Simulation summary

We ran harmonic transition-state theory on optB88-vdW//rev-vdW-DF2 on the reaction N$_{2}$H$_{4}$* + F* → NH$_{2}$NH* + HF* on Rh(111) precovered with 9.9 F per nm² (slab area 1.01 × 10⁻¹⁴ cm² per cell) (remark: the same calculation in rev-vdW-DF2 missed its lab check on clean surfaces' barriers) and found that its log10 of the site-normalized forward rate constant in s⁻¹ at unit coverages, 200 °C is 7.0, its log10 of the site-normalized forward rate constant in s⁻¹ at unit coverages, 300 °C is 8.0 and its log10 of the site-normalized forward rate constant in s⁻¹ at unit coverages, 400 °C is 8.8.
When the reaction Ir(cyclo[CCH2CH2CHCHCH2CH2CH])(Cp)* → Ir(Cp)* + cyclo[CCH2CH2CHCHCH2CH2CH]* on Ir(111) is calculated with harmonic transition-state theory on optB88-vdW//rev-vdW-DF2 (remark: the same calculation in rev-vdW-DF2 missed its lab check on barriers; an adsorbate's ring lies on the surface, and has nearly left its metal; no saddle was found on the path), the log10 of the forward rate coefficient in s⁻¹ at 200 °C is 0.5, the log10 of the forward rate coefficient in s⁻¹ at 300 °C is 3.0 and the log10 of the forward rate coefficient in s⁻¹ at 400 °C is 4.8.
We ran harmonic transition-state theory on optB88-vdW//rev-vdW-DF2 on the ALD surface step RuF5* + B* → RuF4* + BF* on Ru(0001) with 23.6 nm⁻² of preadsorbed B (slab cell with a surface area of 1.02 nm²) (remark: the same calculation in rev-vdW-DF2 missed its lab check on clean surfaces' barriers; the surface itself rearranges; the layer rearranges into a higher form than its reference, and a lower one may exist; an adsorbed state may be short-lived; it may split as it lands; the layer has a lower arrangement that the search missed; the search may have missed a lower arrangement of the layer; only an estimate, as no saddle converged; may be too fast, as any rise to the separated fragments isn't counted) and found that its log10 of the site-normalized forward rate constant in s⁻¹ at unit coverages, 200 °C is 12.0, its log10 of the site-normalized forward rate constant in s⁻¹ at unit coverages, 300 °C is 12.2 and its log10 of the site-normalized forward rate constant in s⁻¹ at unit coverages, 400 °C is 12.3.